Simulation summary

1. amorphous phase of In-Ga-Zn-O with 1:3:6 cation stoichiometry, O atom (bonded to 4 Zn; 3.56 Å from the defect) at an O vacancy (charge +2; the missing O was bonded to 1 Ga and 3 Zn; nearest metals Zn at 2.1 Å, Ga at 2.3 Å, Zn at 2.5 Å, Zn at 2.6 Å and Zn at 3.1 Å): r2SCAN (remark: not checked against measurements; a learned potential made the glass; includes a lasting rearrangement of the glass; without the cell's charged background, about 0.2 eV higher per unit of positive charge; with the core hole its sign may differ) initial-state O 1s core-level binding energy shift relative to the O average in the defect-free film -0.12 eV, O 1s BE shift (initial state only, same atom, defective minus pristine) -0.23 eV